Computed values

formula, space group, system, method, remark, result
SnWTe4, P-6m2, -1.5% (0001) biaxial strain, rev-vdW-DF2, -, a 3.569 Å; lattice parameter c 15.06 Å; ρ 8.127 g/cm^3; ⟨dNN⟩ 2.930 Å; smallest first-neighbour distance of tungsten 2.747 Å; distance from W to its farthest first-shell neighbor 2.747 Å
ordered Sn0.625Ge0.375O, Imm2, +1.5% (001) biaxial strain, r²SCAN+rVV10, -, a 5.300 Å; cell parameter along the b axis 5.317 Å; lattice parameter c 18.41 Å; ρ 6.014 g/cm^3; ⟨dNN⟩ 2.122 Å; smallest first-neighbour distance of germanium 2.073 Å
Mg3Cd4HgSe8, Pm, +2% (010) biaxial strain, LDA, -, a 7.431 Å; cell parameter along the b axis 4.139 Å; lattice parameter c 14.02 Å; ρ 5.219 g/cm^3; ⟨dNN⟩ 2.582 Å; smallest first-neighbour distance of selenium 2.557 Å
CsLiCrO4, F-43m, -, GGA-PBE, -, a 8.228 Å; ρ 3.051 g/cm^3; ⟨dNN⟩ 1.944 Å; smallest first-neighbour distance of oxygen 1.652 Å; distance from O to its farthest first-shell neighbor 1.652 Å
TaWN2, P3m1, -, GGA-PBE, -, a 3.064 Å; lattice parameter c 6.202 Å; ρ 12.94 g/cm^3; ⟨dNN⟩ 1.978 Å; smallest first-neighbour distance of tungsten 1.963 Å; distance from W to its farthest first-shell neighbor 2.101 Å
NiNb2S5, Cmcm, -1.5% (010) biaxial strain, PBE+D3(BJ), -, a 3.301 Å; cell parameter along the b axis 12.01 Å; lattice parameter c 14.80 Å; ρ 4.582 g/cm^3; ⟨dNN⟩ 2.328 Å; smallest first-neighbour distance of niobium 2.435 Å
SiGe3, P-4m2, -, GGA-PBEsol, -, a 3.977 Å; lattice parameter c 5.609 Å; ρ 4.604 g/cm^3; ⟨dNN⟩ 2.424 Å; smallest first-neighbour distance of germanium 2.415 Å; distance from Ge to its farthest first-shell neighbor 2.452 Å
Ag5In4Sn, Cm, +2% biaxial strain in the (010) plane, r²SCAN, -, a 19.82 Å; cell parameter along the b axis 3.037 Å; lattice parameter c 7.341 Å; ρ 8.402 g/cm^3; ⟨dNN⟩ 2.932 Å; smallest first-neighbour distance of indium 2.913 Å
Cr7MoN8, Cm, +0.75% (001) biaxial strain, GGA-PBE, doubtful, a 9.572 Å; cell parameter along the b axis 5.529 Å; lattice parameter c 5.156 Å; ρ 6.962 g/cm^3; ⟨dNN⟩ 1.987 Å; smallest first-neighbour distance of molybdenum 2.050 Å
ordered Ge0.5Si2.5N4, Pm, +0.75% (001) biaxial strain, GGA-PBE, -, a 7.773 Å; cell parameter along the b axis 2.977 Å; lattice parameter c 7.724 Å; ρ 3.490 g/cm^3; ⟨dNN⟩ 1.753 Å; smallest first-neighbour distance of silicon 1.725 Å
Mn2CuCoGe2, P-6m2, -, GGA-PBE, -, a 4.111 Å; lattice parameter c 5.272 Å; ρ 8.128 g/cm^3; ⟨dNN⟩ 2.448 Å; smallest first-neighbour distance of manganese 2.598 Å; distance from Mn to its farthest first-shell neighbor 2.724 Å
SrCoSi2O6, C2/c, -, PBE+U, -, a 9.968 Å; cell parameter along the b axis 9.254 Å; lattice parameter c 5.344 Å; conventional-cell β 104.1 °